{"formula": "VSiC2", "sg": "P3m1", "xc": "PET-MAD-S 1.6 (machine-learned potential)", "wavenumber of the lowest-lying optical phonon at the Brillouin zone centre (negative if imaginary) [cm^-1]": 138.8}